Q: What does r2SCAN+rVV10 give for the Nb3Si (100)/Sr3BiN (100) interface?
A: The minimum interfacial distance is 1.88 angstrom and the interface dipole potential step ΔV is 2.06 eV.

Q: What does r2SCAN+rVV10 give for the MgAu (100)/MgSiN2 (100) interface?
A: The minimum interfacial distance is 2.07 angstrom and the interface dipole potential step ΔV is -0.114 eV.

Q: What does r2SCAN+rVV10 give for I4/mmm TiAl3(112) on Pmc21 AlGaN2(100) [wurtzite (11-20)]?
A: The minimum interfacial distance is 1.94 angstrom and the interface dipole potential step ΔV is -0.00913 eV.

Q: What does r2SCAN+rVV10 give for the TiSi2 (010) (Fddd)/Mg2PN3 (100) interface?
A: The minimum interfacial distance is 1.83 angstrom and the interface dipole potential step ΔV is 2.38 eV.

Task: estimate the r2SCAN+rVV10 result for the Pt (111)/BeSe (111)A interface.
Answer: minimum interfacial distance 2.31 angstrom

Q: What does r2SCAN+rVV10 give for the Pt (100)/KCl (100) interface?
A: The minimum interfacial distance is 2.49 angstrom and the interface dipole potential step ΔV is 2.02 eV.

Q: What does r2SCAN+rVV10 give for the BaMoO3 (110)/Bi2Ru2O7 (110) interface?
A: The minimum interfacial distance is 1.78 angstrom.

Q: What does r2SCAN+rVV10 give for the YCu5 (0001)/GaSb (111)B interface, fit 2?
A: The minimum interfacial distance is 2.55 angstrom and the interface dipole potential step ΔV is -0.940 eV.